DFT results

| Formula | Space group | Case | Theory | Remark | Result |
|---|---|---|---|---|---|
| Ti2Zr2MoC5 | R3m | neutral C vacancy (site 3 of 5), 40-atom cell | r²SCAN | - | mean outward displacement of first-shell atoms from the defect site 0.083 Å; maximum atomic displacement in the host lattice 0.136 Å |
| Cu₂HfSe₃ | P2₁/m | neutral antisite Cu on the Hf sublattice, 24-atom cell, from the pure elements | HSE06+D3(BJ) | doubtful: it includes the strain energy of another functional's geometry | energy of formation 5.52 eV |